Formula, System, Functional, Remark, Desorption energy of the volatile etch product [eV]
"fluorinated monoclinic HfO2(-111), with 18.3 F per nm²", "reaction Hf(CH3COO)3* + F* → Hf vacancy + HfF(CH3COO)3(g) at a top Hf atom (originally bonded to 6 F; already out on the surface, 6.3 Å from its lattice site), in a rebuilt form of the surface, 1.31 nm² cell", RPBE//r²SCAN+rVV10, "not checked against measurements; includes a rearrangement of the surface; the last uptake includes an O atom's return to its site; the surface has many rebuilt forms, and lower ones may exist; the surface is metastable, as it has a lower form", -0.10
sixfold-coordinated site on GaF3(01-12), "reaction Ga(OCH3)2* + F* → Ga vacancy + GaF(OCH3)2(g) at a top Ga atom (originally bonded to 6 F), 2.01 nm² cell", rev-vdW-DF2//r²SCAN+rVV10, not checked against measurements; a state may be metastable, 4.37
AlF3 (amorphous), "reaction Al(CO)* + 3 F* → Al vacancy + AlF3(CO)(g) at a top Al atom (originally bonded to 5 F), 1.39 nm² cell", ωB97M-V//r²SCAN+rVV10, not checked against measurements; a state may be metastable; one site of one small amorphous model, 3.60